nickeline (NiAs) [P6$_{3}$/mmc, no. 194]
functional: the RPA on formation and cohesion (on r²SCAN's orbitals)
remark: from grey As
formation energy in the random phase approximation: -0.26 eV atom⁻¹
experimental value: formation enthalpy -72 kJ/mol (hexagonal, 298 K)